Computed values

compound	symmetry	case	functional	remark	result	measured
1T-TaS2	-	atomically thin sheet, 1 ML	PBE+D3(BJ)	-	cleavage energy 0.59 J/m2	-
GeSiCSn	P3m1	neutral missing Sn atom (site 1 of 3), 36 atoms/cell	PBE	-	density of states within about 0.4 eV of the Fermi level 0.239 states/eV per atom	-
GeSi2N4	I4_1/amd	O replacing N, substituted fraction x = 1/16	revPBE+D3(BJ)	-	calculated widest gap near the Fermi level 2.260 eV; calculated gap between filled and empty levels 0.000 eV	-
AlOCl	Pmmn	atomically thin sheet, 1 ML	PBE+D3(BJ)	-	cleavage energy 0.23 J/m2	-
SiCO4	C222_1	(110) facet, 9.0-Å-thick slab	SevenNet-0+D3(BJ) (machine-learned potential)	-	surface energy 0.05 J/m2	-
PtInGa intermetallic	F-43m	-	PBE	-	density of states within about 0.4 eV of the Fermi level 0.432 states/eV per atom	-
lead zinc telluride (PbZnTe2)	P6_3mc	atomically thin sheet, 1 ML	HSE06	-	calculated band gap 2.08 eV	-
hcp Ru	P6_3/mmc	(10-10) facet, 4.7-Å-thick slab	PBE	-	density of states within about 0.2 eV of the Fermi level 1.361 states/eV per atom	-
Al2S3	R-3c	-	PBE	-	lattice constant a 6.073 Å; lattice constant c 16.45 Å; density 2.846 g/cm³; mean distance to the nearest neighbour 2.391 Å; shortest distance between two atoms 2.391 Å	density 2.36 g/cm³ (γ)
Mg2SnSiN4	I-4	Ge replacing Si, substituted fraction x = 1/4	HSE06	-	calculated widest gap near the Fermi level 3.500 eV; calculated gap between filled and empty levels 3.500 eV	-
Al6As5Sb	P3m1	Sn replacing As (site 2 of 5), substituted fraction x = 1/20	PBE+D3(BJ)	doubtful: it includes the strain energy of another functional's geometry	substitution energy 2.03 eV	-
MoCoNi3Si7	R3m	neutral Co interstitial, 36-atom cell	PBEsol	-	density of states within about 0.4 eV of the Fermi level 0.400 states/eV per atom	-
hafnium titanium oxide (HfTiO4)	I-4m2	-	PBEsol	-	lattice constant a 3.878 Å; lattice constant c 10.03 Å	-
Ta2Mo2AsP3	Cm	(010) facet, 5.0-Å-thick slab	r2SCAN+SOC	-	work function 4.63 eV	-
scandium oxide (Sc2O3)	R-3c	(0001) facet, 9.6-Å-thick slab	r²SCAN	-	ionization energy 8.42 eV	-
TaMo	-	(010) film, about 9 Å thick ({110} on the underlying cubic axes), with Nb for the outermost Ta	PBEsol	-	density of states within about 0.2 eV of the Fermi level 0.848 states/eV per atom	-